Calculated properties

1. Fe₂PtNi [R3̄m, #166], (112̄0) facet, 7.8-Å-thick slab: EAM (force field) surface energy 2.35 J/m²
2. ordered In₀.₅Al₀.₅As [Amm2, #38], Pb_In center (8-fold site), 1 out of 12: hybrid DFT (HSE06) density of states within about 0.4 eV of the Fermi level 0.249 states/eV per atom
3. InAlBSb₃ [Imm2, #44], neutral V_In center, 30-atom supercell, referenced to the pure elements: hybrid DFT (HSE06) (remark: doubtful: it includes the strain energy of another functional's geometry) formation energy 1.19 eV
4. Ir₂PdSi₂ [P4/mbm, #127], (100) facet, 7.0-Å-thick slab: DFT (r2SCAN) density of states within about 0.2 eV of the Fermi level 0.467 states/eV per atom
5. BaPd5Ga2 [Immm], (010) surface, 10.6 Å film: DFT (r2SCAN) surface energy 1.24 J/m²
6. SrFeOsO6 [P312]: DFT-PBEsol (remark: doubtful) formation energy -1.65 eV per atom
7. V₅Pd [C2/m, #12]: r2SCAN+SOC (remark: doubtful: it includes the strain energy of another functional's geometry) formation energy -0.13 eV per atom
8. MgNi4Zn [F-43m], In substituting for Zn, 1 in 4: DFT (LDA) density of states within about 0.4 eV of the Fermi level 0.979 states/eV per atom
9. ordered Hf₀.₂Zr₀.₈C [C2/m, #12]: r2SCAN+rVV10 density of states within about 0.4 eV of the Fermi level 0.137 states/eV per atom
10. XA-type Fe₂CoSi, neutral V_Co center, supercell of 32 atoms: DFT-PBEsol density of states within about 0.4 eV of the Fermi level 0.600 states/eV per atom, spin polarisation near the Fermi level 13.17 %, net spin moment of the cell 36.39 μB, largest spin moment on one atom 2.612 μB
11. SnTe₂ [P6₃mc, #186], Al_Sn center, 1 out of 8: rVV10 substitution energy -0.20 eV
12. Sc₅CuS₈ [F4̄3m, #216]: DFT (r2SCAN) formation energy -1.97 eV per atom
13. MnFeIr₂Co₂Ga₂ [P4̄m2, #115], Cu_Mn center, 1 out of 4: DFT (r2SCAN) substitution energy 1.33 eV
14. NiCu8 [I4/mmm], (001) surface, 3.6 Å film: DFT-PBEsol density of states within about 0.2 eV of the Fermi level 0.472 states/eV per atom
15. Cd₂OSe [Pnma, #62]: HSE03 theoretical band gap 0.27 eV
16. Pd₅CdP [P4/mmm, #123], neutral Nᵢ center, supercell of 28 atoms: DFT-PBEsol density of states within about 0.4 eV of the Fermi level 0.331 states/eV per atom